Calculated properties

At the DFT-HSE06 level, rhombohedral CsNa₂InCl₆ (R3, rhombohedral) shows a formation energy of -1.70 eV atom⁻¹.